Simulation summary

1. hexagonal Gd2O3 [P-3m1]: PBE VRH shear modulus G 40.06 GPa, Young's modulus E in the Hill approximation 109.3 GPa, C11 227.1 GPa, C12 133.9 GPa, C13 90.44 GPa, C33 160.1 GPa [experimental value: Gd2O3 (monoclinic, C2/m): shear modulus 58 GPa (polycrystal, 293 K, zero porosity, read from graph); Gd2O3 (phase not stated): Young's modulus 124 GPa (ceramic, containing about 2% Tb, sintered at 1500 C)]
2. orthorhombic Cu6Ni2Pt3Co [Pmm2], +2.4% (100) biaxial strain: PBEsol calculated band gap Eg 0.00 eV
3. Fe2GeS4 [Fd-3m], +1.6% biaxial strain in the (001) plane, other dimensions held: PBEsol (remark: doubtful) E_strain 5.561 meV/atom
4. BiSbSe3, sheet, +2% biaxial strain in its plane: SCAN E_vac − E_VBM 5.88 eV
5. monoclinic In2AlSc5N8 [P2], -2.25% (001) biaxial strain: SevenNet-0 (machine-learned potential) mean atomic volume 11.1 Å³/atom
6. tetragonal Zr4HfN5 [I4/m]: r²SCAN ΔHf -1.99 eV/atom
7. FeRuBr6, two-dimensional (2D) nanosheet, +1.6% in-plane biaxial strain: PBEsol (remark: doubtful) magnetic moment 0.48 μB/atom
8. orthorhombic Zr3HfO8 [Pmm2]: PBEsol ΔHf -3.39 eV/atom
9. GaAlSbBi [P3m1], -1.5% biaxial strain in the (0001) plane: PET-OMat-S (machine-learned potential) E_strain 4.200 meV/atom, average in-plane stress (σxx + σyy)/2 (tensile > 0) -1.434 GPa
10. rhombohedral TaBiBa2O6 [R-3], ε_biax = +2.4% in the (10-10) plane, all other strains zero: PBE (remark: doubtful: the cells may differ in a second way, such as a distortion that only some of them made, so their differences needn't come from the stated change) E_strain 14.08 meV/atom, average in-plane stress (σxx + σyy)/2 (tensile > 0) 5.653 GPa
11. KFeCr2O8 [C2/m], -2% biaxial strain in the (001) plane: PBE (remark: doubtful) CBM effective mass 1.08 mₑ
12. monoclinic ZrNiLi2O4 [C2/m], -2.4% uniaxial strain parallel to [010]: r²SCAN maximum atom-resolved spin moment 1.605 μB
13. orthorhombic In2Ag2SeTe3 [Amm2]: HSEsol calculated band gap Eg 0.00 eV
14. trigonal PtVS2Se2 [P-3m1]: revPBE magnetic moment 0.18 μB/atom
15. trigonal GaInBP3 [P3m1]: PET-OMAD-S (machine-learned potential) (remark: without LO-TO splitting) highest Γ-point phonon frequency 705 cm⁻¹
16. rhombohedral HgIr4Mn2Ge [R-3m], -1.5% (0001) biaxial strain: PBEsol magnetic moment 1.01 μB/atom
17. cubic NiPdSi [F-43m]: r²SCAN density of states within about 0.2 eV of the Fermi energy 0.558 states/eV per atom, average electron speed at the Fermi level 7.266 10⁵ m/s, C11 187.4 GPa, C12 159.1 GPa, C44 -7.62 GPa
18. orthorhombic NiRu3 [Immm], under an applied pressure of 1.5 GPa: vdW-DF-cx density of states within about 0.2 eV of the Fermi energy 1.143 states/eV per atom, average electron speed at the Fermi level 3.406 10⁵ m/s
19. orthorhombic Pb4SSeTe2 [Pmm2], -1.6% (010) biaxial strain: PBEsol (remark: doubtful: the gap is so narrow that the bands may be crossed or inverted) calculated Eg (direct) 0.098 eV
20. monoclinic AlSc3O6 [Cm], with the lattice vectors of Ga3AlO6: PBEsol (remark: doubtful) reciprocal of the direction-averaged inverse hole effective mass 2.307 mₑ
21. tetragonal Mn5SrBa4O15 [P4/mmm]: PBE+U ΔHf -2.40 eV/atom
22. B2 AlNi [Pm-3m]: PBEsol (remark: without LO-TO splitting) highest Γ-point phonon frequency 303 cm⁻¹
23. PtSiCSn [R3m], at 8 GPa: r2SCAN+rVV10 lowest optical phonon frequency at Γ (imaginary shown as negative) 97.41 cm⁻¹
24. Sn3Ge3As8 [R3], -3% uniaxial strain along [0001]: PBE average lateral strain 0.935 %